Simulation summary

r²SCAN+rVV10 predicts that an M-phase (P21/c) HfO2 (-111) film with 5 layers of metal ions and vacuum on both sides (with 1 × (3 O replaced by 2 N) on each face per 44 Å² cell) (remark: not checked against measurements) has an interlayer spacing between cation layers 1 and 2 (numbered from the surface, averaged over both faces) of 3.095 Å and an interlayer spacing between cation layers 2 and 3 (numbered from the surface, averaged over both faces) of 3.147 Å. r²SCAN+rVV10 gives a vacuum-separated ZrO2 (011) slab containing 8 cation planes and constructed from the non-centrosymmetric orthorhombic structure (space group Pca2_1) (polar axis c, with 1 × (OH⁻ added on the positive face and H⁺ added on the negative face) per 38 Å² cell) (remark: not checked against measurements) a cation layer 1–2 spacing (numbering from the +P face) of 1.390 Å, a cation layer 2–3 spacing (numbering from the +P face) of 1.993 Å, a cation layer 3–4 spacing (numbering from the +P face) of 1.733 Å, a cation layer 4–5 spacing (numbering from the +P face) of 1.845 Å, a cation layer 5–6 spacing (numbering from the +P face) of 1.749 Å and a cation layer 6–7 spacing (numbering from the +P face) of 1.883 Å. r²SCAN+rVV10 gives an unsupported (101) nanosheet comprising 8 cationic layers of orthorhombic Pbcn-Hf0.5Zr0.5O2 (indexed on a 4.9 × 5.7 × 5.2 Å cell, Hf and Zr in alternate planes, bare) (remark: not checked against measurements; it may have no barrier to the lower form; only metastable) a cation interlayer distance d_1,2, counted from the higher-vacuum-level face of 1.194 Å, a cation interlayer distance d_2,3, counted from the higher-vacuum-level face of 2.136 Å, a cation interlayer distance d_3,4, counted from the higher-vacuum-level face of 1.598 Å, a cation interlayer distance d_4,5, counted from the higher-vacuum-level face of 1.941 Å, a cation interlayer distance d_5,6, counted from the higher-vacuum-level face of 1.629 Å and a cation interlayer distance d_6,7, counted from the higher-vacuum-level face of 2.156 Å.